First-principles data

crystal & case & functional & remark & result \\
\hline
CH$_2$CHCHC on Al/Ir-terminated IrAl(110) & - & RPBE//rev-vdW-DF2 & the same calculation in rev-vdW-DF2 missed its lab check & formation energy relative to CH$_4$(g) and H$_2$(g) 5.58 eV \\
Si–O bond cleavage in Si(OH)$_2$F-OSi(OH)$_3$ (a cluster model of SiO$_2$) by HF$_2$⁻ in aqueous solution & explicit solvation by 3 further H2O, 1 mol dm⁻³ etchant, by an associative mechanism & ωB97M-V/SMD//B3LYP-D4 & this method missed its lab check; in ωB97M-V/SMD it lies below a neighboring minimum, so is no barrier from that side & ΔG‡(TS2, H transfer) measured from the separated reactants at 25 °C 14.6 kJ/mol \\
low-density amorphous InGaZnO$_4$ (5.24 g/cm³) & O atom (neighbours Zn at 1.84 Å (which has 3 O), Ga at 1.86 Å (4 O), Zn at 1.90 Å (4 O); 3.05 Å from the defect) at an O vacancy (charge +2; the missing O was bonded to 2 Ga and 1 Zn; nearest metals Zn at 2.8 Å, Ga at 3.0 Å, Ga at 3.1 Å, Ga at 3.1 Å and Zn at 3.1 Å) & LAK on r2SCAN geometries & such values missed their lab check; a learned potential made the glass; includes a lasting rearrangement of the glass & electric quadrupole coupling constant C_Q of the O-17 nucleus 5.71 MHz; EFG asymmetry parameter η 0.28 \\
amorphous gallium-zinc oxide (2:1 Ga:Zn) & O atom (bonded to 2 Ga and 1 Zn at 1.83 to 1.99 Å) (the higher in coupling of 2 such), sample 1, generated by quenching, no defect introduced & r2SCAN & such values missed their lab check; a learned potential made the glass; the sign means little, as η is near 1 & electric quadrupole coupling constant C_Q of the O-17 nucleus 4.52 MHz; EFG asymmetry parameter η 0.98 \\
Cl occupying the oxygen site in amorphous 2:2:1 In-Ga-Zn oxide & O site originally coordinated by two Ga (1.83, 1.87 Å) and one In (2.19 Å), Fermi level at the CBM, referenced to ½Cl$_2$ and ½O$_2$ & HSE06 (relaxed in HSE06) & a learned potential made the glass; not checked against measurements; one site in one model & energy of formation for charge state +1 3.09 eV; energy of formation for charge state -1 3.54 eV \\
hydroxylated monoclinic ZrO$_2$ ($\bar{1}$11) surface with a bridging OH density of 4.5 nm⁻² & reaction C4H9O2* + H2O → C4H10O2 + OH* at a full inhibitor layer of butanal (bound by butanal + H* → C4H9O*; 3.0 per nm²), in-plane cell area 1.33 nm² & optB88-vdW//r2SCAN+rVV10 & r2SCAN+rVV10 missed its lab check on layers' densities and losses & ΔE$_{rxn}$ (separated reactants → adsorbed products) -0.15 eV; overall reaction energy, separated reactants to separated products 1.47 eV; reaction energy from the separated reactants to the separated products, with the surface annealed 1.27 eV; product desorption energy 1.62 eV \\
surface step Al(CH$_3$)$_2$ClF* + TaF$_4$* → Ta(CH$_3$)F$_4$* + Al(CH$_3$)ClF* on the aluminum-terminated (110) face of Al$_3$Ta & - & optB88-vdW//rev-vdW-DF2 & the same calculation in rev-vdW-DF2 missed its lab check; the saddle is only one stage's, and another may be higher; the barrier may be too low, as DFT didn't follow the whole path; DFT didn't follow the whole path & barrier height from the separately adsorbed reactants 1.11 eV \\
B-substituted SiGe (F-43m, 3.12% B occupancy on the Si site, 7.3×10²⁰ cm⁻³) & neutral dopants arranged periodically in an ordered alloy, fixed undoped r2SCAN cell, without spin-orbit interaction & LAK on r2SCAN geometries & not checked against measurements & VBM position above E$_F$ in the charged, jellium-compensated undoped cell with the same hole count 0.289 eV \\
F migration toward the interior of Al$_3$Sc at its Al/Sc-terminated (111) facet & 1.1 F/nm², most stable site at depth ≤ 2.15 Å → most stable site at 2.15–4.3 Å depth & BEEF-vdW on rescaled rev-vdW-DF2 geometries & not checked against measurements & zero-point-exclusive overall barrier height 0.43 eV \\
vacant O site near the junction of HfSiO$_4$ with the (001) surface of Si & 5.7 Å deep in a-HfSiO$_4$ on the lower Si(001) face, interface 2, 2 Si neighbours & HSE06 & one site in one model; not converged with the cell's size; a lower structure may be missing; this method missed its lab check & effective electron correlation energy, U_eff, of the defect in charge state +1 -1.46 eV \\
LaAlO$_3$ with the perovskite structure & (001) film at +1% biaxial strain, space group Imma, pseudocubic axes a ≤ b & PBEsol on r2SCAN+rVV10 geometries & this method missed its lab check & aa component of the electronic dielectric tensor 4.83; high-frequency dielectric constant along b 4.83; ε^∞_cc 4.75 \\
hydrogen interstitial (H_i) in amorphous Ga-Zn oxide with Ga:Zn = 1:2 & realization no. 3 of the 156-atom cell, electron chemical potential at the CBM, atomic reference ½H$_2$ & DD-PBE0 & a learned potential made the glass; not checked against measurements; includes a lasting rearrangement of the glass & lowest formation energy over all sites for a hydroxyl next to two trapped electrons at charge -1 -0.21 eV \\
CH$_3$I on Si/Ti-terminated Ti$_5$Si$_3$(0001) & - & rev-vdW-DF2 & the program warned about an electronic state; some starts fell apart, so it may be short-lived & ΔE$_{ZPE}$ upon adsorption -0.01 eV; q$_{Bader}$(ads) -0.28 e; Δφ on adsorption at 1.44 nm² per adsorbate -0.42 eV; ω$_{max}$ of the adsorbate (harmonic) 3114 cm^-1 \\
O-precovered Rh(111) (9.9 × 10¹⁴ O cm⁻²): O$_2$* → 2 O* & slab cell with a surface area of 1.01 nm² & harmonic transition-state theory on optB88-vdW//rev-vdW-DF2 & the same calculation in rev-vdW-DF2 missed its lab check on clean surfaces' barriers; the layer rearranges into a higher form than its reference, and a lower one may exist; the search may have missed a lower arrangement of the layer & base-10 logarithm of the forward reaction rate constant in s⁻¹ at 200 °C 6.8; base-10 logarithm of the forward reaction rate constant in s⁻¹ at 300 °C 7.8; base-10 logarithm of the forward reaction rate constant in s⁻¹ at 400 °C 8.6; common logarithm of the rate constant of the back reaction in s⁻¹ per site, at 300 °C and unit coverages -1.7 \\
P6₃mc phase of GaN with 1.39% of its gallium atoms replaced by silicon (6.1×10²⁰ cm⁻³) & periodic dopants in charge state q = 0, undoped lattice parameters from r2SCAN, w/o SOC & TASK on r2SCAN geometries & the same calculation in HSE06 missed its lab check & Fermi level position above the VBM 3.910 eV; upward shift of the absorption onset energy 1.055 eV; optical (conductivity) effective mass of electrons 0.363 m0; unscreened Drude plasma energy 1.52 eV \\
layered hexagonal GaN doped with 16.7 cat% Gd, held flat & ε$_{xx}$ = ε$_{yy}$ = +2% referred to the wurtzite phase's (0001) plane, one SQS realization, Ga$_{40}$Gd$_8$N$_{48}$ & LDA & not checked against measurements & a-axis lattice constant 3.328 Å; lattice constant c 4.900 Å \\
AlH(CH$_3$)$_2$I(a) + Cu(a) → AlH(CH$_3$)I(a) + Cu(CH$_3$)(a) on θ-CuAl$_2$(001) (Al-terminated) & - & harmonic transition-state theory on r2SCAN+rVV10//rev-vdW-DF2 & the same calculation in rev-vdW-DF2 missed its lab check on barriers; the surface itself rearranges; the saddle is only one stage's, and another may be higher; DFT didn't follow the whole path & log10(k$_f$/s⁻¹) at 200 °C, per site at unit coverages 5.4; log10(k$_f$/s⁻¹) at 300 °C, per site at unit coverages 6.6; log10(k$_f$/s⁻¹) at 400 °C, per site at unit coverages 7.4 \\
polar o-ZrO$_2$ co-doped on the cation sublattice with Y (12.5%) and W (6.25%) & relaxed lattice parameters and positions (zero stress), one Zr$_{26}$Y$_4$W$_2$O$_{64}$ SQS, no configurational averaging & LDA & not checked against measurements & B$_{VRH}$ 203 GPa; isotropic aggregate shear modulus, (G$_V$ + G$_R$)/2 99 GPa \\
clean monoclinic HfO$_2$($\bar{1}$11) surface & C atom (in C9H24HfN3; bonded to 3 H and C; C-C 1.52 Å) of the adsorbed product of the step Hf(NEtMe)4 → Hf(NEtMe)3* + NEtMe*, surface coverage 0.76 nm⁻² & PBEsol ΔSCF on r2SCAN+rVV10 geometries & not checked against measurements; the product may have lower forms & BE(C 1s) − BE(C 1s of C bonded to 3 H and one C in Hf(NEtMe)4 gas) 0.01 eV \\
all-amorphous Al$_2$O$_3$-on-InGaZnO$_4$ stack & Ga atom (bonded to 4 O at 1.83 to 1.89 Å; 2.6 Å from the defect's centre; 0.8 Å into the amorphous InGaZnO4 from the interface) at an O vacancy with added 2 H (charge +4; 1.8 Å into the amorphous InGaZnO4 from the interface) in a stack & PBEsol ΔSCF on HSE06 geometries & atoms' shifts narrowly missed their lab check; one small model of the interface; includes a wider rearrangement of the stack; atoms move off their sites; the passivant doesn't stay bonded at the defect; the defect has rebonded away from its first site & Ga 2p core-electron binding energy shift (ΔCEBE), zeroed at the interior average of the amorphous InGaZnO$_4$ film without the defect 0.92 eV; initial-state component of the Ga 2p binding-energy shift, referenced to the average peak position inside the pristine a-InGaZnO$_4$ 0.73 eV; core-hole screening part of the gallium 2p XPS peak shift from the mean position inside the defect-free amorphous InGaZnO$_4$ layer 0.19 eV \\
gaseous GeHCl2 & name: dichlorogermyl radical & binary-encounter-Bethe (BEB) theory on Hartree-Fock orbitals with an ωB97M-V threshold & - & σ$_{max}$ (total electron-impact ionization) 9.77 Å² \\
GaMe3 adsorbed on amorphous SiO2 with 4.1 Si-CH3 per nm² & not dissociated, surface concentration 0.69E14 cm-2 & RPBE-D3//r2SCAN+rVV10 & not checked against measurements; one small patch, and a learned potential made the glass; at best metastable, as a reacted form is lower in r2SCAN+rVV10 & adsorption energy (negative if bound) -0.52 eV \\
amorphous Al2O3 with 7.2 OH per nm² & bis(ethylbenzene)molybdenum adsorbed on a full inhibitor layer of ethanol (bound by EtOH + OH* → C2H5O* + H2O; 5.4 per nm²), 1.11 nm² cell & r2SCAN+rVV10 & crowded by its periodic images; one patch of a glass that a learned potential made; the slab has a lower form & minimum distance between hydrogen atoms of the molecule and hydrogen atoms of the inhibitors 2.17 Å; precursor Mo height relative to the top of the undisturbed layer (highest heavy atom) 2.3 Å; net charge of the adsorbed molecule by Bader charge analysis 0.01 e \\
the gas-phase protolysis SiHCl3 + (CH3)2NNH2 → SiHCl2NHN(CH3)2 + HCl & - & transition-state theory with Eckart tunneling on PW6B95-D3(BJ)//ωB97X-D3(BJ) & the same calculation in ωB97M-V missed its lab check on rates & common logarithm of the high-pressure limiting rate coefficient in cm³ molecule⁻¹ s⁻¹ at 100 °C -22.8; common logarithm of the high-pressure limiting rate coefficient in cm³ molecule⁻¹ s⁻¹ at 200 °C -21.2; common logarithm of the high-pressure limiting rate coefficient in cm³ molecule⁻¹ s⁻¹ at 300 °C -20.2; common logarithm of the high-pressure limiting rate coefficient in cm³ molecule⁻¹ s⁻¹ at 400 °C -19.5 \\